DFT results

Task: estimate the LAK on r2SCAN geometries result for a Zn atom (bonded to 4 O; 2.61 Å from the defect) at interstitial H (charge -1; as H on metal; nearest metals Zn at 1.6 Å, Zn at 2.6 Å, Ga at 2.7 Å, Zn at 3.1 Å and In at 3.1 Å) in low-density a-InGaZnO4 model with ρ = 5.24 g·cm⁻³ (remark: such values missed their lab check; a learned potential made the glass; usually not the lowest form at this charge; the sign means little, as η is near 1).
Answer: ⁶⁷Zn NMR quadrupolar coupling parameter C_Q 17.6 MHz